First-principles data

We ran LDA on the (11-20) surface of NiAgIn in P3m1 (8.9 Å film) and found that its work function Φ is 4.59 eV.